Computed values

LiAgGe2 [P-6m2] by PBEsol -> E_f 0.57 eV/atom
Cr3Fe5 [Cmmm] by PET-OMat-S (machine-learned potential) -> E_f 0.11 eV/atom
Na3Li3Zn2NiO6 [No. 157] by revTPSS (remark: doubtful: it includes the strain energy of another functional's geometry) -> E_f -1.38 eV/atom
CrRh3 [No. 59] by PET-OMat-S (machine-learned potential) -> E_f -0.11 eV/atom
BaBi2 [No. 227] by r2SCAN -> E_f -0.65 eV/atom
Zn3MgS4 [No. 65] by MACE-MPA-0 (machine-learned potential) -> E_f -0.73 eV/atom
Nb7Ni [No. 229] by PET-OMat-S (machine-learned potential) -> E_f -0.01 eV/atom
K2CaCd2Te4 [No. 12] by r2SCAN -> E_f -1.13 eV/atom
Cr4RuIr4 [Imm2] by r2SCAN -> E_f 0.06 eV/atom
rutile-type iridium oxide by PBEsol -> E_f -0.89 eV/atom [observed: formation enthalpy = -240.2 kJ/mol]
Ca3EuBi16 [No. 44] by PBE+U -> E_f -0.28 eV/atom
TiAgCuAl [No. 216] by PBEsol -> E_f -0.18 eV/atom